Task: estimate the r²SCAN result for RhAl (space group Pm-3m, no. 221) ([110] tensile deformation with full transverse and shear relaxation) (remark: past the first instability in r2SCAN).
Answer: length of the most stretched Rh–Al bond at 10% tensile strain 2.738 angstrom, length of the most stretched Rh–Al bond at 12.5% tensile strain 2.781 angstrom, length of the most stretched Rh–Al bond at 15% tensile strain 2.825 angstrom, length of the most stretched Rh–Al bond at 17.5% tensile strain 2.870 angstrom, length of the most stretched Rh–Al bond at 20% tensile strain 2.915 angstrom and length of the most stretched Rh–Al bond at 22.5% tensile strain 2.961 angstrom